Calculated properties

crystal & symmetry & functional & result \\
\hline
RhIr & C2/m & r2SCAN meta-GGA & interband ε$_2$ at 3 eV 25; interband ε$_2$ at 5 eV 6.2 \\
Rh$_4$Ga$_3$Ge & P4/mmm & r2SCAN meta-GGA & interband ε$_2$ at 0.5 eV 44; interband ε$_2$ at 0.75 eV 32; interband ε$_2$ at 1 eV 23; interband ε$_2$ at 1.25 eV 20; interband ε$_2$ at 1.5 eV 15; interband ε$_2$ at 2 eV 16 \\
AuTaTe$_5$ & Cmcm & r2SCAN+rVV10 & interband ε$_2$ at 0.5 eV 24; interband ε$_2$ at 0.75 eV 20; interband ε$_2$ at 1 eV 19; interband ε$_2$ at 1.25 eV 18; interband ε$_2$ at 1.5 eV 15; interband ε$_2$ at 2 eV 14 \\
AgSeF$_6$ & P312 & r2SCAN meta-GGA & interband ε$_2$ at 3 eV 0.00; interband ε$_2$ at 5 eV 1.2 \\
Ti$_2$Mo$_3$Si$_4$ & P2$_1$/c & r2SCAN meta-GGA & interband ε$_2$ at 0.5 eV 98; interband ε$_2$ at 0.75 eV 64; interband ε$_2$ at 1 eV 40; interband ε$_2$ at 1.25 eV 32; interband ε$_2$ at 1.5 eV 23; interband ε$_2$ at 2 eV 16 \\
CaRhSn$_5$ & P4/mmm & r2SCAN meta-GGA & interband ε$_2$ at 0.5 eV 72; interband ε$_2$ at 0.75 eV 73; interband ε$_2$ at 1 eV 56; interband ε$_2$ at 1.25 eV 42; interband ε$_2$ at 1.5 eV 36; interband ε$_2$ at 2 eV 26 \\
Au$_2$ZnSn & P2$_1$/m & r2SCAN meta-GGA & interband ε$_2$ at 0.5 eV 93; interband ε$_2$ at 0.75 eV 70; interband ε$_2$ at 1 eV 69; interband ε$_2$ at 1.25 eV 48; interband ε$_2$ at 1.5 eV 27; interband ε$_2$ at 2 eV 15 \\
YAu$_4$Sn & P6/mmm & r2SCAN meta-GGA & interband ε$_2$ at 0.5 eV 95; interband ε$_2$ at 0.75 eV 78; interband ε$_2$ at 1 eV 38; interband ε$_2$ at 1.25 eV 32; interband ε$_2$ at 1.5 eV 29; interband ε$_2$ at 2 eV 16 \\
SrCu & P6$_3$/mmc & r2SCAN+rVV10 & interband ε$_2$ at 0.5 eV 61; interband ε$_2$ at 0.75 eV 34; interband ε$_2$ at 1 eV 20; interband ε$_2$ at 1.25 eV 15; interband ε$_2$ at 1.5 eV 16; interband ε$_2$ at 2 eV 6.2 \\
CaLa$_3$N & Pm$\bar{3}$m & r2SCAN+rVV10 & interband ε$_2$ at 0.5 eV 28; interband ε$_2$ at 0.75 eV 19; interband ε$_2$ at 1 eV 15; interband ε$_2$ at 1.25 eV 18; interband ε$_2$ at 1.5 eV 22; interband ε$_2$ at 2 eV 13 \\
La$_2$MgCoTe & P4/mmm & r2SCAN+rVV10 & interband ε$_2$ at 0.5 eV 27; interband ε$_2$ at 0.75 eV 20; interband ε$_2$ at 1 eV 26; interband ε$_2$ at 1.25 eV 22; interband ε$_2$ at 1.5 eV 15; interband ε$_2$ at 2 eV 9.2 \\
TiNb$_2$Zn & P4/mmm & r2SCAN meta-GGA & interband ε$_2$ at 0.5 eV 113; interband ε$_2$ at 0.75 eV 74; interband ε$_2$ at 1 eV 50; interband ε$_2$ at 1.25 eV 35; interband ε$_2$ at 1.5 eV 28; interband ε$_2$ at 2 eV 25 \\